Simulation summary

Sr2Au3Ag4 (space group Fmmm), [001] axis strained uniaxially by +0.75%; r2SCAN; volume 21.8 Å^3/atom
Na3VTe4 (space group R3m), pressure: 3 GPa; HSE06; volume 27.4 Å^3/atom
Cd3Be2Se3Te2 (space group R3m), pressure: 4 GPa; SOGGA; volume 19.6 Å^3/atom
Y3PdIn5 (space group P-62m), [1-100] axis strained uniaxially by +0.75%; PET-MAD-S 1.6 (machine-learned potential); volume 24.2 Å^3/atom